Simulation summary

C4H12F4O2Se2Sn2 (P-1), at 1.5 GPa by r²SCAN+D3(BJ) -> V/N 10.8 Å3/atom
WPt5 (P4/mmm, No. 123), at p = 4 GPa by PBEsol -> V/N 14.9 Å3/atom
TaCo (R-3m, No. 166) by PBEsol -> V/N 14.3 Å3/atom
Ta2WGe2 (P4/mbm, No. 127), under biaxial strain of -3% in the (001) plane by PBEsol -> V/N 15.5 Å3/atom